{"compound": "PrRhTe", "space_group": "F-43m", "method": "r2SCANh", "remark": "4f moments left out", "magnetic moment [Bohr magnetons per atom]": 0.00}
{"compound": "pyrochlore lutetium titanate", "method": "r2SCAN", "magnetic moment [Bohr magnetons per atom]": 0.00}
{"compound": "ZrTaC₂", "space_group": "I4₁/amd", "method": "r2SCAN", "magnetic moment [Bohr magnetons per atom]": 0.00}
{"compound": "Ga₈As₇P", "space_group": "F-43m", "method": "r2SCAN", "magnetic moment [Bohr magnetons per atom]": 0.00}
{"compound": "TiBBi", "space_group": "Cmmm", "method": "r2SCAN", "magnetic moment [Bohr magnetons per atom]": 0.00}
{"compound": "Na3Li12MgV15SiO48", "space_group": "P1", "method": "r2SCAN", "magnetic moment [Bohr magnetons per atom]": 0.00}
{"compound": "Cu₄Be", "space_group": "I4/mmm", "method": "r2SCAN", "magnetic moment [Bohr magnetons per atom]": 0.00}
{"compound": "Ba₂Nb₇H₂O₈", "space_group": "I4/mmm", "method": "r2SCAN", "magnetic moment [Bohr magnetons per atom]": 0.00}